Computed values

DFT-LDA gives InBiSb (space group P6₃/mmc, no. 194) a mean atomic volume of 28.1 Å3/atom.

MACE-MPA-0 (machine-learned potential) gives Ir₅Co (space group P-62m, no. 189) (remark: not the ground state) a mean atomic volume of 13.9 Å3/atom.

rVV10 predicts that SbTeCl (space group P3m1, no. 156) has a mean atomic volume of 31.8 Å3/atom.

vdW-DF3-opt1 gives ordered Hg₀.₂₅Cd₀.₇₅S (space group Amm2, no. 38) a mean atomic volume of 25.3 Å3/atom.